Calculated properties

orthorhombic PtNiSi2 (Pmn2_1), biaxially strained by -3.6% in the ordered crystal's own (010) plane by r2SCAN => density of states within about 0.4 eV of the Fermi level 0.271 states/eV per atom
alpha-Ti (P6_3/mmc), (0001) surface plane, film 6.9 angstroms in thickness by PBEsol => mean distance to the nearest neighbour 2.760 Å, distance between the film's outermost nuclei 4.390 Å, shortest distance between two atoms 2.760 Å